First-principles data

amorphous InGaZnO4 of low density (5.53 g/cm³), O atom (bonded to 1 In, 1 Ga and 1 Zn; 2.67 Å from the defect) at an O vacancy holding one H (charge +1; as H on metal; the missing O was bonded to 1 In, 2 Ga and 1 Zn; nearest metals Ga at 1.7 Å, In at 2.5 Å, Ga at 2.6 Å, Zn at 2.7 Å and Ga at 3.4 Å)
functional: HSE06 on r2SCAN geometries
remark: such values missed their lab check; a learned potential made the glass
¹⁷O quadrupolar coupling constant C_Q: 5.31 MHz

RuAl (ruthenium monoaluminide) (Pm-3m), Mg on Ru's site at the top of the slip by [001] on (110)
functional: RPBE on r2SCAN geometries
remark: not checked against measurements; the straight path's top, though a path that relaxes sideways is lower
ΔE_seg (site adjacent to the fault plane, nearest position, negative = segregation favored): -0.334 eV

a free-standing (-101) film of 10 cation layers cut from monoclinic (P21/c) Hf0.5Zr0.5O2, Hf and Zr in alternate planes, bare
functional: r2SCAN+rVV10
remark: not checked against measurements; the k-mesh can miss a band edge
ionisation energy (mean of both faces): 6.90 eV
depth of the conduction band minimum below the vacuum level, averaged over both faces: 2.54 eV
calculated electronic band gap (counting any surface states): 4.36 eV

surface reaction CHNH₂* → CNH₂* + H* on the Si-terminated PtSi(011) surface (axes b < a < c)
functional: harmonic transition-state theory on rev-vdW-DF2
remark: this method missed its lab check on barriers; the surface itself rearranges
base-10 logarithm of the per-site reverse rate constant in s⁻¹ at 300 °C and unit coverages: 2.7

(101) face of α-cristobalite (SiO₂) bearing 4.9 OCH₃ groups per square nanometer, reaction OMe* + SiMe3(NMe2) → NMe2* + SiMe3(OMe) (SiMe3(NMe2) = (dimethylamino)trimethylsilane), simulation cell cross-section 1.63 nm²
functional: optB88-vdW//r2SCAN+rVV10
remark: not checked against measurements
reaction energy to the adsorbed products, relative to the separated reactants: -0.57 eV
net reaction energy with reactants and products at infinite separation: 0.02 eV
byproduct desorption energy, E_des: 0.59 eV

hydroxylated monoclinic HfO2(-111), with 2.3 terminal OH and 2.3 bridging OH per nm², band of the antisymmetric C-H stretch of CH3 bonded to Si (6 modes per cell) at the reacting site after the step O-H* + SiMe3(NMe2) → O-SiMe3* + HNMe2, 1.3 nm² cell
functional: PBEsol
remark: not checked against measurements; the product may have lower forms
I_IR per cell (E ⊥ surface): 7.8 km/mol

amorphous Ga₂O₃, O atom (bonded to 3 Ga; 3.03 Å from the defect) at an O vacancy holding one H (charge +1; as H on metal; the missing O was bonded to 3 Ga; nearest metals Ga at 1.7 Å, Ga at 2.5 Å, Ga at 2.6 Å, Ga at 3.6 Å and Ga at 3.6 Å)
functional: r2SCAN
remark: such values missed their lab check; a learned potential made the glass; includes a lasting rearrangement of the glass
¹⁷O quadrupolar coupling constant C_Q: 5.47 MHz
asymmetry parameter η of the electric field gradient tensor: 0.29

fragmentation of adsorbed SiH₂I₂ into adsorbed SiH₂I and one iodine adatom on the Si-terminated (112) face of tetragonal MoSi₂ with silicon predeposited at an areal density of 16.9 atoms/nm², cell cross-section 1.24 nm^2
functional: r2SCAN+rVV10//rev-vdW-DF2
remark: the same calculation in rev-vdW-DF2 missed its lab check on clean surfaces' barriers; the surface itself rearranges; the layer rearranges into a lower form than its reference; the layer has a lower arrangement that the search missed; counts from the reactant's rearranged layer
activation energy from the adsorbed reactant: 0.21 eV
reverse activation energy relative to the separately adsorbed products: 1.87 eV

MFM capacitor at 0 V (ferroelectric: tetragonal P4mm KNbO₃ (001), both electrodes: Pd (001)), 17 cation planes thick, ending in KO, fcc Pd strained to fit the film, abrupt single-domain model, planes counted from the interface that the polarization points away from
functional: r2SCAN+rVV10
remark: not checked against measurements
N(E_F) in cation plane 13: 6.3e-06 per eV per cation
N(E_F) in cation plane 14: 0.0041 per eV per cation
N(E_F) in cation plane 15: 0.00016 per eV per cation
N(E_F) in cation plane 16: 0.050 per eV per cation
N(E_F) in cation plane 17: 0.013 per eV per cation

Br⁻ formation from gaseous YBr₂ by electron-induced ion-pair dissociation, leaving YBr⁺
functional: ωB97M-V//ωB97X-D3(BJ)
remark: not checked against measurements
thermodynamic threshold (T = 0 K): 7.50 eV

scission of surface-bound CHC into surface-bound CH and a carbon adatom on Co(0001)
functional: rev-vdW-DF2
remark: this method missed its lab check
activation energy from the adsorbed reactant: 1.36 eV

reaction PbOCl(g) + e⁻ → PbCl⁺(g) + O(g) + 2e⁻
functional: CCSD(T)//ωB97X-D3(BJ)
remark: not checked against measurements
thermodynamic threshold (T = 0 K): 10.02 eV

Si dangling bond (backed by two O and one Si) with added H near the interface of SiO2 on Si(111), z = 1.4 Å into amorphous SiO₂, with z = 0 at interface 1
functional: HSE06
remark: one site in one model; shallow levels aren't counted; a lower structure may be missing
q for all E_F within the Si band gap: 0.00 e

surface reaction MoOI₃_ads → MoOI₂_ads + I_ads on Mo(110) with 14.3 × 10¹⁴ cm⁻² of preadsorbed Si, cell cross-section 1.12 nm^2
functional: RPBE//rev-vdW-DF2
remark: the surface itself rearranges
reverse activation energy relative to the separately adsorbed products: 0.17 eV

zinc-blende SiC (3C, F-43m) with 3.7% In substitution on the Si sublattice (1.8×10²¹ dopants/cm³), without spin-orbit coupling, periodic arrangement of neutral dopant atoms, undoped bulk r2SCAN cell dimensions
functional: TASK on r2SCAN geometries
remark: not checked against measurements; its carriers are neither clearly free nor bound
host-core-aligned shift of the conduction band minimum (CBM) with doping: 0.117 eV
spectral weight retained by the conduction band edge: 96 %
CBM weight on In: 3.7 %
conduction band edge spin splitting (minority minus majority): 0.003 eV

clean Ru(0001) surface, surface Ru atom (bonded to 9 Ru, and to O of the adsorbate; level with the adsorbate-free surface's top heavy atom) beside intact adsorbed SiMe3(OH), at a coverage of 0.99/nm²
functional: RPBE ΔSCF on r2SCAN+rVV10 geometries
remark: its lab check passed, but had no case like this
binding energy of the Ru 3d5/2 photoemission line (zero at the Fermi level, calibrated using one measured line): 279.82 eV
Ru 3d5/2 binding energy shift relative to the substrate peak: -0.17 eV